{"formula": "AuAsTe", "sg": "#29", "xc": "r2SCAN with spin–orbit coupling", "valence-band spin-splitting energy [meV]": 3, "magnitude of the conduction-band spin splitting [meV]": 13}
{"formula": "SrZnTi2O6", "sg": "#15", "xc": "r2SCAN with spin–orbit coupling", "valence-band spin-splitting energy [meV]": 0.00, "coefficient α of the SOC-induced valence-band spin splitting [eV Å]": 0.00, "magnitude of the conduction-band spin splitting [meV]": 0.00, "CB spin-splitting coefficient α [eV Å]": 0.00}
{"formula": "Y6RuI10", "sg": "#2", "xc": "r2SCAN with spin–orbit coupling", "valence-band spin-splitting energy [meV]": 0.00, "coefficient α of the SOC-induced valence-band spin splitting [eV Å]": 0.00, "magnitude of the conduction-band spin splitting [meV]": 0.00, "CB spin-splitting coefficient α [eV Å]": 0.00}
{"formula": "CsKAgBr3", "sg": "#11", "xc": "r2SCAN with spin–orbit coupling", "valence-band spin-splitting energy [meV]": 0.00, "coefficient α of the SOC-induced valence-band spin splitting [eV Å]": 0.00, "magnitude of the conduction-band spin splitting [meV]": 0.00, "CB spin-splitting coefficient α [eV Å]": 0.00}
{"formula": "C6H10N4", "sg": "#14", "xc": "r2SCAN with spin–orbit coupling", "valence-band spin-splitting energy [meV]": 0.00, "coefficient α of the SOC-induced valence-band spin splitting [eV Å]": 0.00, "magnitude of the conduction-band spin splitting [meV]": 0.00, "CB spin-splitting coefficient α [eV Å]": 0.00}
{"formula": "Rb2SrMgH6", "sg": "#225", "xc": "r2SCAN with spin–orbit coupling", "valence-band spin-splitting energy [meV]": 0.00, "coefficient α of the SOC-induced valence-band spin splitting [eV Å]": 0.00, "magnitude of the conduction-band spin splitting [meV]": 0.00, "CB spin-splitting coefficient α [eV Å]": 0.00}
{"formula": "Na3PtRh3O8", "sg": "R-3m", "xc": "r2SCAN with spin–orbit coupling", "valence-band spin-splitting energy [meV]": 0.00, "coefficient α of the SOC-induced valence-band spin splitting [eV Å]": 0.00, "magnitude of the conduction-band spin splitting [meV]": 0.00, "CB spin-splitting coefficient α [eV Å]": 0.00}
{"formula": "CaB2S4", "sg": "#66", "xc": "r2SCAN with spin–orbit coupling", "valence-band spin-splitting energy [meV]": 0.00, "coefficient α of the SOC-induced valence-band spin splitting [eV Å]": 0.00, "magnitude of the conduction-band spin splitting [meV]": 0.00, "CB spin-splitting coefficient α [eV Å]": 0.00}
{"formula": "KLuTe2", "sg": "#194", "xc": "r2SCAN with spin–orbit coupling", "valence-band spin-splitting energy [meV]": 0.00, "coefficient α of the SOC-induced valence-band spin splitting [eV Å]": 0.00, "magnitude of the conduction-band spin splitting [meV]": 0.00, "CB spin-splitting coefficient α [eV Å]": 0.00}
{"formula": "AsSe6IF6", "sg": "#13", "xc": "r2SCAN with spin–orbit coupling", "valence-band spin-splitting energy [meV]": 0.00, "coefficient α of the SOC-induced valence-band spin splitting [eV Å]": 0.00, "magnitude of the conduction-band spin splitting [meV]": 0.00, "CB spin-splitting coefficient α [eV Å]": 0.00}
{"formula": "Ba2ZrTiN4", "sg": "#99", "xc": "r2SCAN with spin–orbit coupling", "valence-band spin-splitting energy [meV]": 0.00, "magnitude of the conduction-band spin splitting [meV]": 0.00}
{"formula": "RbLi6BiO6", "sg": "#166", "xc": "r2SCAN with spin–orbit coupling", "valence-band spin-splitting energy [meV]": 0.00, "coefficient α of the SOC-induced valence-band spin splitting [eV Å]": 0.00, "magnitude of the conduction-band spin splitting [meV]": 0.00, "CB spin-splitting coefficient α [eV Å]": 0.00}
{"formula": "RbLiAl2Cl8", "sg": "R-3", "xc": "r2SCAN with spin–orbit coupling", "valence-band spin-splitting energy [meV]": 0.00, "coefficient α of the SOC-induced valence-band spin splitting [eV Å]": 0.00, "magnitude of the conduction-band spin splitting [meV]": 0.00, "CB spin-splitting coefficient α [eV Å]": 0.00}
{"formula": "C-type AlP3O9", "sg": "Cc", "xc": "r2SCAN with spin–orbit coupling", "valence-band spin-splitting energy [meV]": 2, "magnitude of the conduction-band spin splitting [meV]": 0.00}
{"formula": "alfredopetrovite (Al2(SeO3)3·6H2O)", "xc": "r2SCAN with spin–orbit coupling", "valence-band spin-splitting energy [meV]": 1, "magnitude of the conduction-band spin splitting [meV]": 0.00}
{"formula": "NaScTe2", "sg": "R-3m", "xc": "r2SCAN with spin–orbit coupling", "valence-band spin-splitting energy [meV]": 0.00, "coefficient α of the SOC-induced valence-band spin splitting [eV Å]": 0.00, "magnitude of the conduction-band spin splitting [meV]": 0.00, "CB spin-splitting coefficient α [eV Å]": 0.00}